Calculated properties

SevenNet-0 (machine-learned potential) predicts that A15 GaNb3 has a formation enthalpy of -0.2 eV atom⁻¹.

optB86b-vdW predicts that hexagonal Al3GeSr2 (space group P-6m2) (remark: doubtful: it includes the strain energy of another functional's geometry) has a formation enthalpy of -0.4 eV atom⁻¹.